First-principles data

ordered Mg0.4Cd0.4Hg0.2Te (space group R3m); DFT-r2SCAN; calculated lowest direct band-gap energy E_dir 0.909 eV
Al2SiS (space group I-42d), +2% uniaxial strain along [100], other dimensions held; DFT-HSE06; calculated lowest direct band-gap energy E_dir 2.137 eV
ordered PbS0.4Se0.4Te0.2 (space group R3m); HISS; calculated lowest direct band-gap energy E_dir 0.954 eV; harmonic average of the effective mass of holes over crystal directions 0.142 mₑ
SbInF6 (space group R-3), same cell size and shape as SbRhF6; evGW0@PBEsol; calculated lowest direct band-gap energy E_dir 5.976 eV
MgGaAlSeSTe2 (space group P1), +1.5% biaxial (010) strain at constant perpendicular cell length; DFT-r2SCAN; calculated lowest direct band-gap energy E_dir 2.329 eV
Na2TlInF6 (space group R3), +1.5% [0001]/[11-20] shear strain; CAM-B3LYP; calculated lowest direct band-gap energy E_dir 8.442 eV
Cu2ZnSiSe2Te2 (space group Fmm2), -1% uniaxial deformation along [001]; DFT-HSE06; calculated lowest direct band-gap energy E_dir 1.099 eV; energy relative to the unstrained structure 0.357 meV/atom; longitudinal stress in uniaxial tension (+) or compression (−) -0.472 GPa
ScAgTe2 (space group P-3m1); DFT-HSE06; calculated lowest direct band-gap energy E_dir 1.720 eV